Crystal & Space group & Method & Largest spin moment within a sphere [μB] & Best other order less best altermagnet [meV per magnetic atom] \\
\hline
Cm$_2$Tc$_2$O$_7$ & Fd-3m & r2SCAN meta-GGA & 6.29 & -4.1 \\